DFT results

We ran GGA-PBEsol on Mo4V3 in I4/mmm, no. 139 and found that its electronic density of states near the Fermi level (within about 0.2 eV) is 0.604 states/eV per atom.

When C5Si4W in R3m, no. 160 is calculated with GGA-PBEsol, the electronic density of states near the Fermi level (within about 0.2 eV) is 0.197 states/eV per atom.

We ran BEEF-vdW on Hf3NiO in Cmcm, no. 63 (on the lattice of Hf3NiN) and found that its electronic density of states near the Fermi level (within about 0.2 eV) is 0.694 states/eV per atom.

We ran r²SCAN on Co5Ge4Ni in Pm, no. 6 and found that its electronic density of states near the Fermi level (within about 0.2 eV) is 0.572 states/eV per atom, its spin polarization near EF is -28.42 % and its largest atomic spin magnetic moment is 1.430 Bohr magnetons.

We ran GGA-PBEsol on B2Fe2N3Y3 in I4/mmm, no. 139 (spins alternating (101) planes) and found that its electronic density of states near the Fermi level (within about 0.2 eV) is 0.512 states/eV per atom, its largest atomic spin magnetic moment is 0.257 Bohr magnetons and its relative energy vs. the run started from ferromagnetic order is 123.7 meV per Fe atom.

We ran GGA-PBEsol on Ni7CuN2 in P4/mmm (on the lattice of Mn7CuN2) and found that its electronic density of states near the Fermi level (within about 0.2 eV) is 1.467 states/eV per atom, its spin polarization near EF is -40.72 % and its largest atomic spin magnetic moment is 0.649 Bohr magnetons.

We ran r²SCAN on CoNi5 in P-62m, no. 189 (+1% biaxial strain in the (0001) plane) and found that its electronic density of states near the Fermi level (within about 0.2 eV) is 1.380 states/eV per atom, its spin polarization near EF is -79.01 %, its largest atomic spin magnetic moment is 2.044 Bohr magnetons, its energy difference ΔE with respect to the unstrained lattice is 2.548 meV/atom and its ⟨σ∥⟩ (tension positive) is 3.935 GPa.

When MgGa in C2/m (+1.6% uniaxial strain along [001]) is calculated with r²SCAN (remark: doubtful: the cells may differ in a second way, such as a distortion that only some of them made, so their differences needn't come from the stated change), the electronic density of states near the Fermi level (within about 0.2 eV) is 0.348 states/eV per atom, the average electron speed at the Fermi level is 10.76 10⁵ m/s, the energy difference ΔE with respect to the unstrained lattice is 0.286 meV/atom and the uniaxial stress σ (positive in tension) is 0.711 GPa.

We ran GGA-PBEsol on Co5Pd2Pt2 in C2/m, no. 12 and found that its electronic density of states near the Fermi level (within about 0.2 eV) is 0.977 states/eV per atom, its spin polarization near EF is -62.68 % and its largest atomic spin magnetic moment is 1.835 Bohr magnetons.

When Ga8LaSr in C2/m, no. 12 (+1.5% biaxial strain in the (001) plane, other dimensions held) is calculated with r²SCAN, the electronic density of states near the Fermi level (within about 0.2 eV) is 0.279 states/eV per atom.

We ran GGA-PBEsol on CoNi2Si2 in I4/mmm, no. 139 and found that its electronic density of states near the Fermi level (within about 0.2 eV) is 0.741 states/eV per atom, its spin polarization near EF is -9.43 % and its largest atomic spin magnetic moment is 0.396 Bohr magnetons.

When anti-CdI2-type dititanium oxide in P-3m1, no. 164 is calculated with WC, the electronic density of states near the Fermi level (within about 0.2 eV) is 0.362 states/eV per atom and the average electron speed at the Fermi level is 3.726 10⁵ m/s.

We ran GGA-PBEsol on Ta3ZnN in Cmcm (at 4 GPa) and found that its electronic density of states near the Fermi level (within about 0.2 eV) is 0.392 states/eV per atom.

We ran SOGGA on Co4Mn3Pb in P4/mmm, no. 123 and found that its electronic density of states near the Fermi level (within about 0.2 eV) is 0.706 states/eV per atom, its spin polarization near EF is 93.16 % and its largest atomic spin magnetic moment is 3.035 Bohr magnetons.

We ran LDA (VWN) on RuV7 in I4/mmm, no. 139 and found that its electronic density of states near the Fermi level (within about 0.2 eV) is 1.103 states/eV per atom.

When PtRu7 in P4/mmm, no. 123 is calculated with GGA-PBEsol, the electronic density of states near the Fermi level (within about 0.2 eV) is 0.995 states/eV per atom.

When As2CaLaPd2 in P-3m1, no. 164 is calculated with GGA-PBEsol, the electronic density of states near the Fermi level (within about 0.2 eV) is 0.325 states/eV per atom.

We ran optB88-vdW on fluorite-type PtSn2 (+0.75% biaxial strain in the (111) plane) and found that its electronic density of states near the Fermi level (within about 0.2 eV) is 0.380 states/eV per atom, its average electron speed at the Fermi level is 8.772 10⁵ m/s, its energy difference ΔE with respect to the unstrained lattice is 0.928 meV/atom and its ⟨σ∥⟩ (tension positive) is 0.819 GPa.

We ran BEEF-vdW on BaCu4P2 in R-3m, no. 166 (-3% biaxial strain in the (0001) plane) and found that its electronic density of states near the Fermi level (within about 0.2 eV) is 0.306 states/eV per atom.

We ran N12 on Zr3AlC in Pm-3m (-1% biaxial strain in the (001) plane) and found that its electronic density of states near the Fermi level (within about 0.2 eV) is 0.418 states/eV per atom, its energy difference ΔE with respect to the unstrained lattice is 4.302 meV/atom and its ⟨σ∥⟩ (tension positive) is -3.600 GPa.

We ran LDA on AuBr6Se2 in P-1, no. 2 (at 3 GPa) and found that its electronic density of states near the Fermi level (within about 0.2 eV) is 0.311 states/eV per atom.

When Ni2PtSi in Pmma, no. 51 is calculated with WC (remark: doubtful: the cell's symmetry or starting geometry may have kept it from a lower structure), the electronic density of states near the Fermi level (within about 0.2 eV) is 0.624 states/eV per atom.

We ran r²SCAN on PtRhScSn in I-4m2, no. 119 (+3% biaxial strain in the (110) plane) and found that its electronic density of states near the Fermi level (within about 0.2 eV) is 0.420 states/eV per atom, its average electron speed at the Fermi level is 2.883 10⁵ m/s, its energy difference ΔE with respect to the unstrained lattice is 30.65 meV/atom and its ⟨σ∥⟩ (tension positive) is 9.353 GPa.

We ran GGA-PBEsol on Hf2O3 (hafnium sesquioxide) in C2/m, no. 12 (-1.5% uniaxial strain along [010]) and found that its electronic density of states near the Fermi level (within about 0.2 eV) is 0.338 states/eV per atom, its energy difference ΔE with respect to the unstrained lattice is 1.698 meV/atom and its uniaxial stress σ (positive in tension) is -3.084 GPa.

When C2N3Ru2Si3 in R3m, no. 160 (at 16 GPa) is calculated with r²SCAN+rVV10, the electronic density of states near the Fermi level (within about 0.2 eV) is 0.356 states/eV per atom.

We ran r²SCAN on Cd2Co2La4Zn in Pm, no. 6 (-3% biaxial strain in the (001) plane) and found that its electronic density of states near the Fermi level (within about 0.2 eV) is 0.792 states/eV per atom, its energy difference ΔE with respect to the unstrained lattice is 10.02 meV/atom and its ⟨σ∥⟩ (tension positive) is -2.000 GPa.

When SSeTi in Cm, no. 8 (on the lattice of VSSe) is calculated with optB88-vdW, the electronic density of states near the Fermi level (within about 0.2 eV) is 0.300 states/eV per atom.

We ran GGA-PBEsol on Ca2MnO4 (dicalcium manganate) in I4/mmm, no. 139 (on the lattice of Ca2TaO4) and found that its electronic density of states near the Fermi level (within about 0.2 eV) is 0.283 states/eV per atom, its spin polarization near EF is 91.97 % and its largest atomic spin magnetic moment is 2.543 Bohr magnetons. In experiments on unstrained Ca2MnO4 (tetragonal, I4/mmm), the ordered moment is 2 μB (for Mn, 4.2 K).

When CLa2NNi4Sb2 in C2/m, no. 12 (+1.5% uniaxial strain along [010], other dimensions held) is calculated with GGA-PBEsol, the electronic density of states near the Fermi level (within about 0.2 eV) is 0.761 states/eV per atom, the energy difference ΔE with respect to the unstrained lattice is 2.113 meV/atom and the uniaxial stress σ (positive in tension) is 2.707 GPa.

When full-Heusler Co2GeMn (-3% biaxial strain in the (001) plane) is calculated with PBEsol+SOC (remark: doubtful: the average over energy may be far from the value at the Fermi level itself, and can even change the other way), the electronic density of states near the Fermi level (within about 0.2 eV) is 0.412 states/eV per atom.

We ran GGA-PBEsol on AgSbSn in P3m1, no. 156 (+0.5% biaxial strain in the (0001) plane) and found that its electronic density of states near the Fermi level (within about 0.2 eV) is 0.461 states/eV per atom, its average electron speed at the Fermi level is 9.604 10⁵ m/s, its energy difference ΔE with respect to the unstrained lattice is 0.127 meV/atom and its ⟨σ∥⟩ (tension positive) is 0.041 GPa.

When FeNiPd2 in P4/mmm, no. 123 (+2% biaxial strain in the (001) plane) is calculated with MVS, the electronic density of states near the Fermi level (within about 0.2 eV) is 0.600 states/eV per atom, the average electron speed at the Fermi level is 3.505 10⁵ m/s, the spin polarization near EF is -62.24 % and the largest atomic spin magnetic moment is 3.433 Bohr magnetons.